{"compound": "Au2CuInSn4", "space_group": "Pmn21", "system": "at a pressure of 1 GPa", "method": "PBEsol", "lattice constant a [Å]": 4.418, "b [Å]": 10.71, "cell length c [Å]": 7.657, "density [g/cc]": 9.603, "avg. NN distance r_NN [Å]": 2.720, "d_min(Sn–first shell) [Å]": 2.752}
{"compound": "CdI2-type HfSe2", "system": "-1% uniaxial strain parallel to [11-20]", "method": "PET-OMat-S+D3(BJ) (machine-learned potential)", "remark": "without LO-TO splitting", "highest Γ-point phonon frequency [cm^-1]": 222}
{"compound": "ordered In0.5Ga0.5AlO3", "space_group": "Cm", "system": "-3% uniaxial strain parallel to [100]", "method": "PBE", "lattice constant a [Å]": 11.88, "b [Å]": 3.057, "cell length c [Å]": 6.181, "density [g/cc]": 5.133, "avg. NN distance r_NN [Å]": 1.892, "d_min(Ga–first shell) [Å]": 1.880}
{"compound": "VWO5", "space_group": "Amm2", "method": "PBEsol", "V/N [A^3/atom]": 12.4}
{"compound": "Ge2PBr", "system": "sheet, uniaxial ε = -2.4% along the shortest lattice translation", "method": "HSE06@PBE", "ionisation energy [eV]": 5.73}
{"compound": "zinc-blende NbN", "space_group": "F-43m", "method": "SevenNet-0 (machine-learned potential)", "ΔH_f [eV per atom]": -0.70, "observed": "NbN (hexagonal): formation enthalpy -56.8 kcal/mol"}
{"compound": "Nb3N5", "space_group": "Cmcm", "method": "PBEsol", "hole effective mass m_h* harmonically averaged over directions [mₑ]": 0.551}
{"compound": "Ba2CrMnO6", "space_group": "P-3m1", "system": "+1% biaxial strain parallel to (0001)", "method": "PBE", "magnetic moment per atom [μB per atom]": 0.37}